First-principles data

r2SCAN-D4//rev-vdW-DF2 predicts that the sublimation 1/2 Zn2(C10H12NO)2(Et)2(s) → ZnC12H17NO(g) (C10H12NO has SMILES CC(C)N=c1cccccc1[O-]) (molecular crystal, space group P-1, 1 formula unit per primitive cell) (remark: the same calculation in rev-vdW-DF2 missed its lab check on differences between like compounds) has a static sublimation energy without vibrational contributions of 121.0 kJ/mol and an approximate solid-to-gas enthalpy change at 298 K (static energy change − 2RT) of 116.0 kJ/mol.